Calculated properties

Task: estimate the RPBE on r2SCAN geometries result for Zn on Ru's site in amorphous Ru50Zr50 (mean over sites) (remark: not checked against measurements; a learned potential made the glass; sites were chosen for an easy hop of the host's atom).
Answer: ΔE‡ for the hop into a neighboring Ru vacancy 0.90 eV

Q: What does RPBE on r2SCAN geometries give for Y at an Ru site in a-Ru₅₀Zr₅₀ (sample mean, one value per site) (remark: not checked against measurements; a learned potential made the glass; only 1 site gave a value; sites were chosen for an easy hop of the host's atom)?
A: The ΔE‡ for the hop into a neighboring Ru vacancy is 0.19 eV.

Task: estimate the PBEsol on r2SCAN geometries result for Mg on Ru's site in amorphous Ru80P20 (mean over sites) (remark: not checked against measurements; a learned potential made the glass; other atoms move most in some hops; some hops end in hardly any well; only 2 sites gave a value; sites were chosen for an easy hop of the host's atom).
Answer: ΔE‡ for the hop into a neighboring Ru vacancy 0.30 eV

Task: estimate the PBEsol on r2SCAN geometries result for Ta on Ru's site in amorphous Ru46W28N26 (mean over sites) (remark: not checked against measurements; a learned potential made the glass; only 2 sites gave a value; sites were chosen for an easy hop of the host's atom).
Answer: ΔE‡ for the hop into a neighboring Ru vacancy 0.77 eV